Cu (Fm-3m), W impurity on the (111) surface, W dopant occupying a step-edge Cu lattice site, one dopant per 7.6 Å step length, non-reconstructed (332) vicinal slab, 11.7 Å terraces, close-packed B-step with a triangular microfacet | RPBE on rescaled PBEsol geometries | W magnetic moment: 1.6 Bohr magnetons